charge-compensated Gd-doped tetragonal Hf0.75Zr0.25O2 (P42/nmc) with Gd on 12.5% of cation sites and vacancies on 3.12% of O sites, stress-free, one quasi-random Hf21Zr7Gd4O62 cell
functional: r2SCAN+rVV10
remark: nearer to cubic than to tetragonal
mean Bader charge of Gd: 2.22 e
mean Bader charge of Hf: 2.73 e
mean Bader charge of Zr: 2.69 e
mean Bader charge of O: -1.37 e

polar orthorhombic HfO2 (space group 29) with cation-site Gd at 6.25% and compensating O vacancies on 1.56% of the O sublattice, clamped to the polar phase's (111) plane at 0% biaxial strain, in its own lowest orientation, one quasi-random Hf30Gd2O63 cell
functional: r2SCAN+rVV10
mean Bader charge of Gd: 2.20 e
mean Bader charge of Hf: 2.73 e
mean Bader charge of O: -1.37 e